{"formula": "non-crystalline InGaZnO4", "case": "H atom (neighbours Zn at 1.63 Å (which has 3 O), Ga at 1.90 Å (4 O); nearest O at 2.46 and 2.55 Å) at interstitial H (charge -1; as H on metal; nearest metals Zn at 1.6 Å, Ga at 1.9 Å, Zn at 2.7 Å, Zn at 3.0 Å and Zn at 3.6 Å)", "xc": "DFT-r2SCAN", "remark": "such values missed their lab check, which had only other elements; a learned potential made the glass; usually not the lowest form at this charge", "C_Q (e²qQ/h) of ²H [MHz]": 0.058, "quadrupole asymmetry parameter η": 0.41}